Simulation summary

Task: estimate the PBEsol with spin–orbit coupling + Boltzmann transport result for P21/m AuAl(010) under a thin melt-quenched TiN layer (layer of 44 atoms per nm², mean of 2 samples, 160 Å² surface cell, cell with β = 92°) (remark: the same calculation in r2SCAN missed its lab check on pure metals; a learned potential made the layer; so thin a layer can crystallize, which makes the result depend on the cell; a wider cell would probably scatter more).
Answer: diffuseness 1 - p of electron scattering (share of drift momentum lost, 0 if specular) 0.665, added resistivity times thickness per surface of a thick film (averaged over current directions) 13.93 μΩ cm nm, added resistivity times thickness per surface of a thick film (current along [100]) 17.45 μΩ cm nm and added resistivity times thickness per surface of a thick film (current perpendicular to [100]) 10.41 μΩ cm nm